{"formula": "Al4CoCu3", "sg": "P4/mmm", "xc": "r²SCAN", "density [g/cm³]": 5.95, "energy above competing phases [meV/atom]": 20, "cohesive energy [eV/atom]": 4.15, "states at Fermi level [per eV per atom]": 0.16}
{"formula": "Mo2NZr", "sg": "P4/nmm", "xc": "r²SCAN", "density [g/cm³]": 8.81, "energy above competing phases [meV/atom]": 36, "cohesive energy [eV/atom]": 6.38, "states at Fermi level [per eV per atom]": 0.46}
{"formula": "cubic double perovskite strontium ferromolybdate", "xc": "r²SCAN", "density [g/cm³]": 5.72, "energy above competing phases [meV/atom]": -5, "cohesive energy [eV/atom]": 5.68, "states at Fermi level [per eV per atom]": 0.16, "expt.": "Sr2FeMoO6 (double perovskite, P4/mmm): density 5714 kg/m³, or 5.714 g/cm³"}
{"formula": "MnPd7", "sg": "Fm-3m", "xc": "r²SCAN+rVV10", "density [g/cm³]": 11.26, "energy above competing phases [meV/atom]": -2, "cohesive energy [eV/atom]": 4.51, "states at Fermi level [per eV per atom]": 1.00}
{"formula": "CrS3Sm", "sg": "Pnma", "xc": "r²SCAN+rVV10", "density [g/cm³]": 5.34, "energy above competing phases [meV/atom]": -9}
{"formula": "AuLiO2", "sg": "I4122", "xc": "r²SCAN", "density [g/cm³]": 8.33, "energy above competing phases [meV/atom]": 16, "cohesive energy [eV/atom]": 3.65}
{"formula": "Ni4O9Ta2", "sg": "P-3c1", "xc": "r²SCAN+U", "density [g/cm³]": 7.73, "energy above competing phases [meV/atom]": 17}
{"formula": "CuIn3Sb2Te2", "sg": "P-4m2", "xc": "r²SCAN", "density [g/cm³]": 5.74, "energy above competing phases [meV/atom]": 11, "cohesive energy [eV/atom]": 2.88}
{"formula": "CrErO6Te", "sg": "P-31c", "xc": "r²SCAN+U", "density [g/cm³]": 6.78, "energy above competing phases [meV/atom]": -10}
{"formula": "AlHfNi", "sg": "P-62m", "xc": "r²SCAN", "density [g/cm³]": 9.48, "energy above competing phases [meV/atom]": -66, "cohesive energy [eV/atom]": 5.54, "states at Fermi level [per eV per atom]": 0.33}
{"formula": "C2GaV5", "sg": "P63/mmc", "xc": "r²SCAN+rVV10", "density [g/cm³]": 6.25, "energy above competing phases [meV/atom]": 83, "cohesive energy [eV/atom]": 5.85, "states at Fermi level [per eV per atom]": 0.70}
{"formula": "Rb2SnP2", "sg": "Ibam", "xc": "r²SCAN+rVV10", "density [g/cm³]": 3.48, "energy above competing phases [meV/atom]": 12, "cohesive energy [eV/atom]": 2.92}
{"formula": "AuTe4Y5", "sg": "I4/m", "xc": "r²SCAN+rVV10", "density [g/cm³]": 6.70, "energy above competing phases [meV/atom]": 21, "cohesive energy [eV/atom]": 5.01, "states at Fermi level [per eV per atom]": 0.28}
{"formula": "O4PbTl2", "sg": "Pnma", "xc": "r²SCAN", "density [g/cm³]": 10.85, "cohesive energy [eV/atom]": 3.50}
{"formula": "AsSc3Te2", "sg": "C2/c", "xc": "r²SCAN", "density [g/cm³]": 5.40, "energy above competing phases [meV/atom]": 60, "cohesive energy [eV/atom]": 4.67, "states at Fermi level [per eV per atom]": 0.59}
{"formula": "CuMoO4-III", "sg": "P-1", "xc": "r²SCAN+U", "density [g/cm³]": 5.54, "energy above competing phases [meV/atom]": -12}
{"formula": "CuHgSe2", "sg": "I-42d", "xc": "HSE", "density [g/cm³]": 7.16, "energy above competing phases [meV/atom]": 98}
{"formula": "Bi5Sc6Te", "sg": "P-62m", "xc": "r²SCAN", "density [g/cm³]": 7.29, "energy above competing phases [meV/atom]": -6, "cohesive energy [eV/atom]": 4.10, "states at Fermi level [per eV per atom]": 0.39}
{"formula": "O3ScV", "sg": "Ibca", "xc": "r²SCAN", "density [g/cm³]": 4.31, "energy above competing phases [meV/atom]": 26, "cohesive energy [eV/atom]": 6.67}
{"formula": "FeGaMgO4", "sg": "Imma", "xc": "r²SCAN", "density [g/cm³]": 4.80, "energy above competing phases [meV/atom]": 59, "cohesive energy [eV/atom]": 5.12}
{"formula": "Al3Ni4Ta", "sg": "R-3m", "xc": "r²SCAN+rVV10", "density [g/cm³]": 8.33, "energy above competing phases [meV/atom]": 46, "cohesive energy [eV/atom]": 5.41, "states at Fermi level [per eV per atom]": 0.51}
{"formula": "CuGe2Hf", "sg": "P4/nmm", "xc": "r²SCAN", "density [g/cm³]": 9.96, "energy above competing phases [meV/atom]": -3, "cohesive energy [eV/atom]": 4.92, "states at Fermi level [per eV per atom]": 0.36}
{"formula": "tin monoxide (SnO)", "sg": "Pmn21", "xc": "r²SCAN+rVV10", "density [g/cm³]": 5.88, "energy above competing phases [meV/atom]": 130, "cohesive energy [eV/atom]": 4.49, "expt.": "SnO (P4/nmm): cohesive energy 4.338 eV per atom (atomisation enthalpy at 298 K); SnO (tetragonal, PbO (red) type, P4/nmm): density 6.4 g/cm³ (X-ray)"}
{"formula": "Br4CaLi2", "sg": "C2/m", "xc": "r²SCAN", "density [g/cm³]": 3.08, "energy above competing phases [meV/atom]": 14, "cohesive energy [eV/atom]": 3.48}
{"formula": "CuGaSe3Zn", "sg": "Cm", "xc": "r²SCAN", "density [g/cm³]": 5.44, "energy above competing phases [meV/atom]": 15, "cohesive energy [eV/atom]": 3.28}
{"formula": "PdTc2Zr3", "sg": "P-3m1", "xc": "r²SCAN", "density [g/cm³]": 8.93, "energy above competing phases [meV/atom]": 55, "cohesive energy [eV/atom]": 6.14, "states at Fermi level [per eV per atom]": 0.57}
{"formula": "Mg2Se4Sn", "sg": "Pnma", "xc": "r²SCAN", "density [g/cm³]": 4.52, "energy above competing phases [meV/atom]": 5, "cohesive energy [eV/atom]": 3.42}
{"formula": "Ba6Ga2O8(O2)", "sg": "I4/m", "xc": "r²SCAN", "density [g/cm³]": 5.79, "energy above competing phases [meV/atom]": 28, "cohesive energy [eV/atom]": 5.10}
{"formula": "Cu2GaY3", "sg": "Cmcm", "xc": "r²SCAN", "density [g/cm³]": 5.75, "energy above competing phases [meV/atom]": 39, "cohesive energy [eV/atom]": 4.21, "states at Fermi level [per eV per atom]": 0.75}
{"formula": "Cu8Fe2O21P4", "sg": "C2", "xc": "r²SCAN+U", "density [g/cm³]": 4.32, "energy above competing phases [meV/atom]": 16}
{"formula": "Bi3O2Sr7", "sg": "I4/mmm", "xc": "r²SCAN+rVV10", "density [g/cm³]": 5.94, "energy above competing phases [meV/atom]": 54, "cohesive energy [eV/atom]": 3.95, "states at Fermi level [per eV per atom]": 0.31}
{"formula": "BiHf2", "sg": "I4/mmm", "xc": "r²SCAN+rVV10", "density [g/cm³]": 13.66, "energy above competing phases [meV/atom]": 77, "cohesive energy [eV/atom]": 5.47, "states at Fermi level [per eV per atom]": 0.74}